Calculated properties

We ran DFT (PBEsol) on the (101) Rh$_{2}$Sn$_{2}$Sr surface (I4/mmm, #139) (4.1 Å thick film) and found that its vacuum work function is 4.38 eV.